## the reaction Ru(CH2CHCHCH2)(PhEt)* → Ru(CH2CHCHCH)(PhEt)* + H* on Ru(10-15) precovered with 5.9 O per nm², 1.69 nm² cell, PhEt: ethylbenzene
RPBE//rev-vdW-DF2 results
remark: the layer rearranges into a higher form than its reference, and a lower one may exist; the search may have missed a lower arrangement of the layer
activation barrier from the adsorbed reactant: 0.88 eV
energy of the transition state relative to the gas-phase reactant: 0.84 eV